compound	space group	system	functional	result
monoclinic AgKCl3	C2/c	-	r²SCAN	lattice parameter a 15.66 Å; lattice parameter b 4.311 Å; lattice parameter c 9.848 Å
cubic Al2RuTi	F-43m	Zr(Ti) center, substitution level 1/16	r²SCAN	lattice parameter a 6.132 Å; average of the 8 shortest interatomic distances from the doping site 2.733 Å; volume change per atom 0.730 %